First-principles data

Calculations on a (110)-oriented cubic SmRh surface [Pm-3m] (7.2 Å film) with DFT-PBEsol yield an average nearest-neighbor distance of 2.858 angstrom, a film thickness t from the outermost nuclear positions of 5.045 angstrom and a smallest interatomic separation of 2.741 angstrom.
Calculations on Sc10SbAs7Se2 [Pm] with DFT (LDA) yield a calculated band gap of 0.0 eV.
Calculations on neutral Te on the Pb site in orthorhombic Pb2CdTe3 [Immm] (30-atom cell) with DFT-HSE06 yield a calculated HOMO-LUMO gap of 0.000 eV.
With DFT-r2SCAN, we obtain for TlGeVCl6 [P312] a calculated maximum bandgap in the neighbourhood of the Fermi energy of 1.821 eV and a calculated HOMO-LUMO gap of 0.230 eV.
With DFT-HSE06, we obtain for a neutral Pb self-interstitial in monoclinic Pb4S2SeTe [C2] (32-atom cell) a calculated maximum bandgap in the neighbourhood of the Fermi energy of 0.360 eV and a calculated HOMO-LUMO gap of 0.360 eV.
With r²SCAN+rVV10, we obtain for tetragonal CaNiCuSi2 [I-4m2] an electronic density of states near the Fermi level (within about 0.4 eV) of 0.456 states/eV per atom.
With OFR2, we obtain for Ba2SrMnO6 [Fm-3m] an electronic density of states near the Fermi level (within about 0.4 eV) of 0.774 states/eV per atom, a DOS spin polarization near E_F of 60.64 % and a maximum local spin moment of 1.502 μB.
With DFT-HSE06, we obtain for TiHf2NbO8 [Cmmm] a calculated band gap of 1.8 eV.
Calculations on CoNi2Te2 [Ibam] with r²SCAN+rVV10 yield an electronic density of states near the Fermi level (within about 0.2 eV) of 0.498 states/eV per atom.
With DFT-r2SCAN, we obtain for tetragonal CaNi4AsP2 [P4/mmm] a lattice parameter a of 3.895 angstrom and a unit-cell edge length c of 7.269 angstrom.
With DFT-PBEsol, we obtain for a Pt dopant on a Cu site in cubic Cu3SbS4 [P-43m] (1 in 12) an electronic density of states near the Fermi level (within about 0.4 eV) of 0.429 states/eV per atom.
With r²SCAN+SOC, we obtain for monoclinic Au2Cu8Si [C2/m] (remark: doubtful: it includes the strain energy of another functional's geometry) an E_form of 0.0 eV per atom.